First-principles data

Within r2SCAN+U+rVV10, SnMo2O6 (space group Pbcn) is found to have a net magnetic moment of 0.00 μB/atom. Zn2TeS (space group P3) was studied in r2SCAN+rVV10, where its net magnetic moment equals 0.00 μB/atom. ZrWC2 (space group P4/mmm) was studied in r2SCAN meta-GGA, where its net magnetic moment equals 0.00 μB/atom. Ca3Y7Co9RuC10 (space group P2) was studied in r2SCAN meta-GGA, where its net magnetic moment equals 0.00 μB/atom. Within r2SCAN meta-GGA, Ni9Ge (space group R-3m) (remark: the magnetic order is undecided) is found to have a net magnetic moment of 0.49 μB/atom. CuCoCr2Te6 (space group P3m1) was studied in r2SCAN+rVV10 (remark: the magnetic order is undecided), where its net magnetic moment equals 0.55 μB/atom. MgInSiN3 (space group Cc) was studied in r2SCAN meta-GGA, where its net magnetic moment equals 0.00 μB/atom. Cu4(SO4)Te (space group P21/c) was studied in r2SCAN+rVV10 (remark: the magnetic order is undecided), where its net magnetic moment equals 0.05 μB/atom. Mg2(SO4)S (space group P2/c) was studied in r2SCAN+rVV10, where its net magnetic moment equals 0.00 μB/atom. Within r2SCAN meta-GGA, MnFe2Pd (space group P4/mmm) is found to have a net magnetic moment of 1.43 μB/atom. FeS (space group P4/nmm) was studied in DFT (PBEsol), where its net magnetic moment equals 0.00 μB/atom. Th4NiBC2 (space group Amm2) was studied in r2SCAN meta-GGA, where its net magnetic moment equals 0.00 μB/atom.